Calculated properties

Crystal & System & Functional & Remark & Quadrupole coupling eQVzz/h of ¹¹B [MHz] & Field-gradient asymmetry η & Net spin on the atom (in its Voronoi cell) [electrons] & Net s spin on the atom (in its PAW sphere) [electrons] & Net p spin on the atom (in its PAW sphere) [electrons] \\
\hline
c-BN & (O_N + Vac_N) complex, charge +1, spin 1/2, about Cs symmetry, nucleus: B with 2 N at 1.56 Å and 1 B at 1.93 Å, with the most spin & HSE06 & this charge is never the stable one & 1.56 & 0.40 & 0.341 & 0.014 & 0.207 \\